First-principles data

Calculations on Bi₄SI₂ in C2/m, #12 with r2SCAN+D4 yield an E_f of -0.2 eV atom⁻¹.